a trivalent silicon center bonded to two Si and one O near the interface of (001) silicon with a SiO2 interlayer capped by HfO2 (model 2) (0.5 Å into the Si from interface 1, the upper (001) face of Si against SiO2, total charge +1, reaction: Si-H + H on an anion → bare Si + H2) was studied in r2SCAN (remark: one path at one site in one model; the same calculation in HSE06 missed its lab check), where its transition-state energy E_TS referenced to an isolated neutral DB, H2(g) and a hole at the silicon valence band edge equals 0.66 eV and its FS energy vs. bare neutral DB, H2(g) and a hole at the Si VB edge equals -0.07 eV.

Si dangling bond with two N and one O back bonds near the Si(001)/Si2N2O interface (3.4 Å into the amorphous Si2N2O from interface 2, total charge +1, reaction: Si-H + H on an anion → bare Si + H2) was studied in HISS (remark: one path at one site in one model; the bonds that change differ from those named; not checked against measurements), where its transition-state energy E_TS referenced to an isolated neutral DB, H2(g) and a hole at the silicon valence band edge equals -0.37 eV and its FS energy vs. bare neutral DB, H2(g) and a hole at the Si VB edge equals -1.30 eV.